Q: What does r2SCAN meta-GGA give for the strontium scandium oxide SrSc₄O₆ (space group Cmcm)?
A: The ρλ is 23.5 10⁻¹⁶ Ω m², the resistivity × electron MFP, best axis is 16.9 10⁻¹⁶ Ω m², the (ρλ)_max (worst axis) is 102.7 10⁻¹⁶ Ω m² and the spin polarization P of the electric current (P < 0 for minority spin) is 0.00 %.

Task: estimate the r2SCAN meta-GGA result for LaTiN2 (space group Pmmn).
Answer: ρλ 17.3 10⁻¹⁶ Ω m², resistivity × electron MFP, best axis 15.2 10⁻¹⁶ Ω m², (ρλ)_max (worst axis) 21.2 10⁻¹⁶ Ω m² and spin polarization P of the electric current (P < 0 for minority spin) 0.00 %

Task: estimate the r2SCAN meta-GGA result for intermetallic TaW₂ (space group Fmmm).
Answer: ρλ 9.4 10⁻¹⁶ Ω m², resistivity × electron MFP, best axis 8.7 10⁻¹⁶ Ω m², (ρλ)_max (worst axis) 10.7 10⁻¹⁶ Ω m² and spin polarization P of the electric current (P < 0 for minority spin) 0.00 %

Q: What does r2SCAN+rVV10 give for the platinum gold telluride PtAuTe₄ (space group P3̄m1)?
A: The ρλ is 18.3 10⁻¹⁶ Ω m², the resistivity × electron MFP, best axis is 16.2 10⁻¹⁶ Ω m², the (ρλ)_max (worst axis) is 24.8 10⁻¹⁶ Ω m² and the spin polarization P of the electric current (P < 0 for minority spin) is 0.00 %.